formula  functional  remark  heat of reaction at 298 K (ΔH) [eV]
the reaction 2 Al(CH3)3(g) + 1/2 [NiCl2]2(g) → Ni(s) + 2 Al(CH3)2Cl(g) + 2 CH3(g)  ωB97M-V with measured sublimation enthalpies  this method missed its lab check  0.49